Q: What does a collision-limit estimate on ωB97M-V//PBE0-D3(BJ) give for the gas-phase reaction SiCl2(OiPr)2 → SiCl2(OiPr) + OiPr (remark: not checked against measurements)?
A: The upper-bound log10 k(p→∞) at 200 °C, with k in s⁻¹ is -35.4, the upper-bound log10 k(p→∞) at 300 °C, with k in s⁻¹ is -25.5 and the upper-bound log10 k(p→∞) at 400 °C, with k in s⁻¹ is -18.6.

Task: estimate the a collision-limit estimate on CCSD(T)//PBE0-D3(BJ) result for the gas-phase reaction Nb(SiH3)Cl4 → NbCl4 + SiH3 (remark: not checked against measurements).
Answer: upper-bound log10 k(p→∞) at 200 °C, with k in s⁻¹ 2.2, upper-bound log10 k(p→∞) at 300 °C, with k in s⁻¹ 5.0 and upper-bound log10 k(p→∞) at 400 °C, with k in s⁻¹ 6.9

Q: What does a collision-limit estimate on ωB97M-V//PBE0-D3(BJ) give for the gas-phase reaction GaMe2(OSiMe3) → GaMe2 + OSiMe3 (remark: not checked against measurements)?
A: The upper-bound log10 k(p→∞) at 200 °C, with k in s⁻¹ is -33.0, the upper-bound log10 k(p→∞) at 300 °C, with k in s⁻¹ is -23.9 and the upper-bound log10 k(p→∞) at 400 °C, with k in s⁻¹ is -17.5.

Q: What does a collision-limit estimate on CCSD(T)//PBE0-D3(BJ) give for the gas-phase reaction VCl3(NHMe) → VCl3 + NHMe (remark: not checked against measurements; the program warned about an electronic state)?
A: The upper-bound log10 k(p→∞) at 200 °C, with k in s⁻¹ is -15.6, the upper-bound log10 k(p→∞) at 300 °C, with k in s⁻¹ is -9.5 and the upper-bound log10 k(p→∞) at 400 °C, with k in s⁻¹ is -5.3.

Q: What does a collision-limit estimate on ωB97M-V//PBE0-D3(BJ) give for the gas-phase reaction SiH2(py) → SiH2 + pyridine (py: pyridine) (remark: not checked against measurements)?
A: The upper-bound log10 k(p→∞) at 200 °C, with k in s⁻¹ is 3.9, the upper-bound log10 k(p→∞) at 300 °C, with k in s⁻¹ is 6.3 and the upper-bound log10 k(p→∞) at 400 °C, with k in s⁻¹ is 7.9.

Task: estimate the a collision-limit estimate on ωB97M(2)//PBE0-D3(BJ) result for the gas-phase reaction AsCl2(NHtBu) → AsCl2 + NHtBu (remark: not checked against measurements).
Answer: upper-bound log10 k(p→∞) at 200 °C, with k in s⁻¹ -11.5, upper-bound log10 k(p→∞) at 300 °C, with k in s⁻¹ -6.0 and upper-bound log10 k(p→∞) at 400 °C, with k in s⁻¹ -2.1

Q: What does a collision-limit estimate on ωB97M(2)//PBE0-D3(BJ) give for the gas-phase reaction As(SH)3 → As(SH)2 + SH (remark: not checked against measurements)?
A: The upper-bound log10 k(p→∞) at 200 °C, with k in s⁻¹ is -8.7, the upper-bound log10 k(p→∞) at 300 °C, with k in s⁻¹ is -4.0 and the upper-bound log10 k(p→∞) at 400 °C, with k in s⁻¹ is -0.8.

Task: estimate the a collision-limit estimate on PBE0-D3(BJ) result for the gas-phase reaction SbH2Cl → SbH2 + Cl (remark: not checked against measurements).
Answer: upper-bound log10 k(p→∞) at 200 °C, with k in s⁻¹ -18.8, upper-bound log10 k(p→∞) at 300 °C, with k in s⁻¹ -12.7 and upper-bound log10 k(p→∞) at 400 °C, with k in s⁻¹ -8.5

Q: What does a collision-limit estimate on r²SCAN-D4//PBE0-D3(BJ) give for the gas-phase reaction Ti(SiH3)Cl3 → TiCl3 + SiH3 (remark: not checked against measurements)?
A: The upper-bound log10 k(p→∞) at 200 °C, with k in s⁻¹ is -0.7, the upper-bound log10 k(p→∞) at 300 °C, with k in s⁻¹ is 2.6 and the upper-bound log10 k(p→∞) at 400 °C, with k in s⁻¹ is 4.8.

Q: What does a collision-limit estimate on PBE0-D3(BJ) give for the gas-phase reaction Ti(NH2)(NMe2)3 → Ti(NH2)(NMe2)2 + NMe2 (remark: not checked against measurements)?
A: The upper-bound log10 k(p→∞) at 200 °C, with k in s⁻¹ is -14.2, the upper-bound log10 k(p→∞) at 300 °C, with k in s⁻¹ is -8.3 and the upper-bound log10 k(p→∞) at 400 °C, with k in s⁻¹ is -4.2.

Task: estimate the a collision-limit estimate on ωB97M(2)//PBE0-D3(BJ) result for the gas-phase reaction Y(guan)3 → Y(guan)2 + guan (guan: N,N'-diisopropyl-2-dimethylamidoguanidinato) (remark: not checked against measurements; the functionals disagree widely).
Answer: upper-bound log10 k(p→∞) at 200 °C, with k in s⁻¹ -32.4, upper-bound log10 k(p→∞) at 300 °C, with k in s⁻¹ -22.7 and upper-bound log10 k(p→∞) at 400 °C, with k in s⁻¹ -15.9

Task: estimate the a collision-limit estimate on CCSD(T)//PBE0-D3(BJ) result for the gas-phase reaction TaCl4(NEtMe) → TaCl4 + NEtMe (remark: not checked against measurements).
Answer: upper-bound log10 k(p→∞) at 200 °C, with k in s⁻¹ -15.6, upper-bound log10 k(p→∞) at 300 °C, with k in s⁻¹ -9.5 and upper-bound log10 k(p→∞) at 400 °C, with k in s⁻¹ -5.2

Task: estimate the a collision-limit estimate on PBE0-D3(BJ) result for the gas-phase reaction NbF4(OEt) → NbF4 + OEt (remark: not checked against measurements).
Answer: upper-bound log10 k(p→∞) at 200 °C, with k in s⁻¹ -21.2, upper-bound log10 k(p→∞) at 300 °C, with k in s⁻¹ -14.0 and upper-bound log10 k(p→∞) at 400 °C, with k in s⁻¹ -9.0

Task: estimate the a collision-limit estimate on ωB97M(2)//PBE0-D3(BJ) result for the gas-phase reaction SH → S + H (remark: not checked against measurements).
Answer: upper-bound log10 k(p→∞) at 200 °C, with k in s⁻¹ -23.7, upper-bound log10 k(p→∞) at 300 °C, with k in s⁻¹ -16.9 and upper-bound log10 k(p→∞) at 400 °C, with k in s⁻¹ -12.1

Task: estimate the a collision-limit estimate on ωB97M(2)//PBE0-D3(BJ) result for the gas-phase reaction CoI → Co + I (remark: not checked against measurements; spin-orbit coupling is treated only roughly).
Answer: upper-bound log10 k(p→∞) at 200 °C, with k in s⁻¹ -13.6, upper-bound log10 k(p→∞) at 300 °C, with k in s⁻¹ -8.6 and upper-bound log10 k(p→∞) at 400 °C, with k in s⁻¹ -5.1

Q: What does a collision-limit estimate on ωB97M(2)//PBE0-D3(BJ) give for the gas-phase reaction Zr(OH)(OMe)3 → Zr(OMe)3 + OH (remark: not checked against measurements)?
A: The upper-bound log10 k(p→∞) at 200 °C, with k in s⁻¹ is -39.4, the upper-bound log10 k(p→∞) at 300 °C, with k in s⁻¹ is -29.4 and the upper-bound log10 k(p→∞) at 400 °C, with k in s⁻¹ is -22.4.

Task: estimate the a collision-limit estimate on PBE0-D3(BJ) result for the gas-phase reaction Ge(acac)2 → Ge(acac) + acac (acac: acetylacetonato) (remark: not checked against measurements).
Answer: upper-bound log10 k(p→∞) at 200 °C, with k in s⁻¹ -16.1, upper-bound log10 k(p→∞) at 300 °C, with k in s⁻¹ -9.7 and upper-bound log10 k(p→∞) at 400 °C, with k in s⁻¹ -5.2

Task: estimate the a collision-limit estimate on r²SCAN-D4//PBE0-D3(BJ) result for the gas-phase reaction MgCl(OH) → MgCl + OH (remark: not checked against measurements).
Answer: upper-bound log10 k(p→∞) at 200 °C, with k in s⁻¹ -30.9, upper-bound log10 k(p→∞) at 300 °C, with k in s⁻¹ -22.6 and upper-bound log10 k(p→∞) at 400 °C, with k in s⁻¹ -16.8

Task: estimate the a collision-limit estimate on ωB97M-V//PBE0-D3(BJ) result for the gas-phase reaction Zn(SiH3)Cl → ZnCl + SiH3 (remark: not checked against measurements).
Answer: upper-bound log10 k(p→∞) at 200 °C, with k in s⁻¹ -15.7, upper-bound log10 k(p→∞) at 300 °C, with k in s⁻¹ -9.8 and upper-bound log10 k(p→∞) at 400 °C, with k in s⁻¹ -5.7

Q: What does a collision-limit estimate on ωB97M(2)//PBE0-D3(BJ) give for the gas-phase reaction GaCl2(NiPr2) → GaCl2 + NiPr2 (remark: not checked against measurements)?
A: The upper-bound log10 k(p→∞) at 200 °C, with k in s⁻¹ is -14.8, the upper-bound log10 k(p→∞) at 300 °C, with k in s⁻¹ is -8.7 and the upper-bound log10 k(p→∞) at 400 °C, with k in s⁻¹ is -4.4.

Task: estimate the a collision-limit estimate on ωB97M-V//PBE0-D3(BJ) result for the gas-phase reaction Cu(hfac) → Cu + hfac (hfac: hexafluoroacetylacetonato) (remark: not checked against measurements).
Answer: upper-bound log10 k(p→∞) at 200 °C, with k in s⁻¹ -22.9, upper-bound log10 k(p→∞) at 300 °C, with k in s⁻¹ -15.9 and upper-bound log10 k(p→∞) at 400 °C, with k in s⁻¹ -10.9

Q: What does a collision-limit estimate on ωB97M(2)//PBE0-D3(BJ) give for the gas-phase reaction CuCp(SMe2) → CuCp + Me2S (remark: not checked against measurements)?
A: The upper-bound log10 k(p→∞) at 200 °C, with k in s⁻¹ is -2.7, the upper-bound log10 k(p→∞) at 300 °C, with k in s⁻¹ is 0.8 and the upper-bound log10 k(p→∞) at 400 °C, with k in s⁻¹ is 3.3.

Task: estimate the a collision-limit estimate on CCSD(T)//PBE0-D3(BJ) result for the gas-phase reaction Al(allyl)3 → Al(allyl)2 + allyl (remark: not checked against measurements; the program warned about an electronic state).
Answer: upper-bound log10 k(p→∞) at 200 °C, with k in s⁻¹ -10.3, upper-bound log10 k(p→∞) at 300 °C, with k in s⁻¹ -5.1 and upper-bound log10 k(p→∞) at 400 °C, with k in s⁻¹ -1.4

Q: What does a collision-limit estimate on ωB97M-V//PBE0-D3(BJ) give for the gas-phase reaction TaCl4(NEt2) → TaCl4 + NEt2 (remark: not checked against measurements)?
A: The upper-bound log10 k(p→∞) at 200 °C, with k in s⁻¹ is -13.0, the upper-bound log10 k(p→∞) at 300 °C, with k in s⁻¹ is -7.2 and the upper-bound log10 k(p→∞) at 400 °C, with k in s⁻¹ is -3.2.